First-principles data

transition-state theory on r2SCAN-D4//PBE0-D3(BJ) run on gas-phase reaction AlEt3 + H2O → AlEt2(OH) + C2H6 (remark: not checked against measurements; the reactants first form a complex; the barrier from the reactants' complex may be much higher) finished: base-10 logarithm of the per-molecule reaction rate in s⁻¹ at 200 °C and p(co-reactant) = 100 Pa = 5.7, base-10 logarithm of the per-molecule reaction rate in s⁻¹ at 300 °C and p(co-reactant) = 100 Pa = 5.1, base-10 logarithm of the per-molecule reaction rate in s⁻¹ at 400 °C and p(co-reactant) = 100 Pa = 4.8
transition-state theory on ωB97M-V//PBE0-D3(BJ) run on gas-phase reaction SiH3(NiPr2) + HF → SiH2F(NiPr2) + H2 (remark: not checked against measurements; the barrier from the reactants' complex may be much higher) finished: base-10 logarithm of the per-molecule reaction rate in s⁻¹ at 200 °C and p(co-reactant) = 100 Pa = -8.9, base-10 logarithm of the per-molecule reaction rate in s⁻¹ at 300 °C and p(co-reactant) = 100 Pa = -7.0, base-10 logarithm of the per-molecule reaction rate in s⁻¹ at 400 °C and p(co-reactant) = 100 Pa = -5.6
transition-state theory on CCSD(T)//PBE0-D3(BJ) run on the gas-phase reaction WO2Br2 + SiH4 → WO2HBr + SiH3Br (remark: not checked against measurements) finished: base-10 logarithm of the per-molecule reaction rate in s⁻¹ at 200 °C and p(co-reactant) = 100 Pa = -9.5, base-10 logarithm of the per-molecule reaction rate in s⁻¹ at 300 °C and p(co-reactant) = 100 Pa = -7.3, base-10 logarithm of the per-molecule reaction rate in s⁻¹ at 400 °C and p(co-reactant) = 100 Pa = -5.8
transition-state theory on ωB97M-V//PBE0-D3(BJ) run on gas-phase reaction Ru(EtCp)Me(CO)2 + NH3 → Ru(EtCp)(NH2)(CO)2 + CH4 (remark: not checked against measurements; the barrier from the reactants' complex may be much higher) finished: base-10 logarithm of the per-molecule reaction rate in s⁻¹ at 200 °C and p(co-reactant) = 100 Pa = -24.4, base-10 logarithm of the per-molecule reaction rate in s⁻¹ at 300 °C and p(co-reactant) = 100 Pa = -19.7, base-10 logarithm of the per-molecule reaction rate in s⁻¹ at 400 °C and p(co-reactant) = 100 Pa = -16.3